First-principles data

With r2SCAN meta-GGA, we obtain for interstitial Co in amorphous Si4O5N2 (q = +2, ensemble mean over amorphous models, lowest-energy site in each) (remark: a learned potential made the glass) a Bader charge of Co of 1.17 e and a net spin moment of 3 Bohr magnetons.
With r2SCAN meta-GGA, we obtain for vacancy-assisted Co migration in TiSi (#62) (on the Si site, paired with a V_Si, axes b < c < a) a QTAIM charge of Co in the ground-state configuration of -1.53 e, a Co magnetic moment in the lowest-energy configuration of 0.48 Bohr magnetons, a defect relaxation volume in the ground state of -4.4 Å^3, a shortest Co–Si interatomic distance in the most stable configuration of 2.33 Å and a shortest Co–Ti interatomic distance in the most stable configuration of 2.39 Å.
With r2SCAN meta-GGA, we obtain for interstitial Co in amorphous Al3O3N (charge state q = 0, arithmetic mean over cells) (remark: a learned potential made the glass; charge or spin leaves the guest in some cells; an electronic state is unsure) a Bader charge of Co at the migration saddle point of 0.29 e, a net spin moment at the migration saddle point of 2 Bohr magnetons, a nearest-neighbor distance of Co at the transition state of migration of 1.96 Å and a strain energy of the glass at the transition state of migration of 1.88 eV.